Calculated properties

| Compound | Space group | Case | Functional | Remark | Result |
|---|---|---|---|---|---|
| NbS | P-3m1 | Ti substituting for Nb, 1 in 18 | LDA | - | density of states within about 0.4 eV of the Fermi energy 0.626 states/eV per atom |
| MgScAu2Si2 | P-6m2 | (11-20) surface, 4.2 Å film | optB88-vdW | - | density of states within about 0.2 eV of the Fermi energy 0.656 states/eV per atom |
| Pd7B3 | P6_3mc | neutral V_B, supercell of 40 atoms | r2SCAN | - | mean outward displacement of first-shell atoms from the defect site 0.017 Å; maximum host-atom displacement Δr_max 0.093 Å |
| Pd3Ni5B4 | Cm | - | HSE06 | - | calculated energy band gap 0.00 eV |
| ZnPd7As2Te2 | C2/m | In_Pd (6-fold site), 1 in every 28 substituted | r2SCAN | - | density of states within about 0.4 eV of the Fermi energy 0.409 states/eV per atom |
| InSc3N4 | C2/c | - | PBEsol | - | formation energy per atom -1.50 eV/atom |
| Ga4InP4As | R3m | neutral P_Ga (site 4 of 4), supercell of 30 atoms | PBE0+SOC | - | calculated widest DOS gap near the Fermi level EF 1.011 eV; calculated energy gap between occupied and unoccupied states 1.011 eV |
| AlAgPdHf(110) slab | F-43m | d_slab = 9.1 Å | r2SCAN | - | surface energy 1.48 J m⁻² |
| Pd2Te2SeS | P3m1 | 2D form, thickness 1 layer | rev-vdW-DF2 | doubtful: it includes the strain energy of another functional's geometry | formation energy per atom -0.20 eV/atom |
| ZnCd4S5 | R3m | - | r2SCAN+D4+SOC | doubtful: it includes the strain energy of another functional's geometry | formation energy per atom -0.87 eV/atom |
| In4Pt3 | R-3m | neutral Pt_i, supercell of 28 atoms | MGGAC | - | density of states within about 0.4 eV of the Fermi energy 0.401 states/eV per atom |
| ZrTeS4 | C2/m | 2D form, 2-layer | MS-B86bl | doubtful | effective mass of electrons 0.48 m₀ |